First-principles data

compound & symmetry & system & method & remark & result & experiment \\
\hline
BiScO3 & R3c & start: r²SCAN & G0W0 from r2SCAN & - & lowest direct QP gap from one-shot GW starting from r2SCAN 4.69 eV; r2SCAN-based G0W0 direct–fundamental gap difference 0.12 eV & - \\
CdGa2SiN4 & I-42m & - & r2SCAN & - & crystallographic density D_x 6.03 g/cm3; ΔE vs. competing phases 60 meV per atom; atomization energy per atom 4.46 eV/atom & - \\
Pd2In & Pnma & - & PBEsol & - & computed band gap E_g 0.00 eV & - \\
Co3In2O8 & C2/m & - & r2SCAN+U & - & magnetic moment 0.08 μB per atom & - \\
Cu2Al3 & P-3m1 & - & r2SCAN & - & magnetic moment 0.00 μB per atom & - \\
LaCuGa2 & Cmcm & - & r2SCAN & - & computed band gap E_g 0.00 eV & - \\
Zn8Si8BiSb3As12 & C2 & - & r2SCANh & - & mean atomic volume 22.9 Å³ per atom & - \\
LiPdAu2O4 & C2/m & - & r2SCAN & - & bulk elastic modulus 122 GPa & - \\
Sc3InS & Pnma & (201) facet & r2SCAN & on the In side of (201), next to Sc & r2SCAN E_act for NH3_ads dissociation 0.52 eV; transition-state (TS) energy for NH3 splitting at the r2SCAN level -0.786 eV; energy of dissociatively adsorbed NH3 with adjacent fragments, using the r²SCAN functional -2.63 eV & - \\
GaSnO3 & P-31m & - & r2SCAN & - & bulk elastic modulus 109 GPa & - \\
ZrOsSi & Pnma & (001) facet & r2SCAN & - & electron work function 3.15 eV & - \\
Sr2OCl2 & Ibam & titanium dopant on a strontium site (Ti_Sr) & the study of a defect in HSE06 (with r2SCAN+rVV10's lattice and size correction) & - & HSE06 donor charge transition level below the conduction band minimum 1.10 eV; deepest defect transition level measured from the nearer of the VBM and CBM (HSE06) 2.33 eV & - \\
ZrTaTc2 & Fm-3m & - & r2SCAN & - & computed band gap E_g 0.00 eV & - \\
ordered MgTe0.5Se0.5 & R3m & hydrogen at an interstitial site (H_i) & r2SCAN+rVV10, against HSE06's band edges & - & deepest defect level measured from the nearest band edge 1.08 eV; donor ionisation energy (E_C − E_D) 1.55 eV; acceptor level above the VBM 1.08 eV; formation energy of interstitial H⁺ with the Fermi level at the valence band maximum 0.86 eV & - \\
Ga2Hf5N3 & R-3m & dilute Cl solute & r2SCAN & - & N-site substitutional solution enthalpy of Cl 1.40 eV; N-site substitutional solution enthalpy of Cl at solute saturation 3.96 eV; change in supercell volume on replacing one nitrogen atom with chlorine 11.3 Å³ & - \\
stannite Cu2ZnSiS4 & I-42m & neutral copper vacancy (V_Cu), Cu-rich conditions & r2SCAN & - & defect formation energy 0.51 eV & - \\
BaSiO3 & P-1 & - & r2SCAN & - & bulk elastic modulus 66 GPa & - \\
LaMg2Pd & Cmcm & - & r2SCAN & - & mean atomic volume 23.7 Å³ per atom & - \\
Cs3Mg2Cl7 & I4/mmm & - & r2SCAN & - & electronic dielectric constant 2.73 & - \\
SrGd2O4 & Pnma & - & HSE06 & - & formation enthalpy -3.31 eV/atom & - \\
SrPdTeO6 & P312 & palladium-on-tellurium antisite defect (Pd_Te) & r2SCAN, against HSE06's band edges & - & donor ionisation energy (E_C − E_D) 2.58 eV; acceptor level above the VBM 1.68 eV; deepest defect level measured from the nearest band edge 1.68 eV & - \\
Y3C & P-3m1 & - & r2SCAN+D4 & - & G 31 GPa; E-modulus 78 GPa & - \\
CsSc(SeO3)2 & Pnma & - & G0W0 from r2SCAN, before the exciton & - & computed QP gap E_g (G₀W₀, no e–h interaction) 7.13 eV & - \\
Ho2Te5 & Cmcm & - & r2SCAN+D4 & - & bulk elastic modulus 49 GPa & - \\
Y3Rh2Au3 & P-62m & (11-21) facet & r2SCAN & - & specific surface energy 1.14 J m⁻² & - \\
Ca3EuO4 & R-3m & (01-15) facet & r2SCAN+rVV10 & - & specific surface energy 1.06 J m⁻² & - \\
Mo31O45(TeO3) & R3 & - & r2SCAN+U & - & bulk elastic modulus 193 GPa & - \\
CuInTeS & Cc & - & r2SCAN & - & magnetic moment 0.00 μB per atom & - \\
Ti5TaC5O & C2/m & - & r2SCAN & - & formation enthalpy -1.31 eV/atom & - \\
ScInS3 & P21/m & - & r2SCAN+rVV10 & - & crystallographic density D_x 3.86 g/cm3; atomization energy per atom 4.68 eV/atom & - \\
Ru4BeSi3 & I4/mmm & - & r2SCAN & - & formation enthalpy -0.64 eV/atom & - \\
berndtite (SnS2) & P-3m1 & - & r2SCAN+rVV10 & - & bulk elastic modulus 36 GPa & bulk modulus = 27.9 GPa \\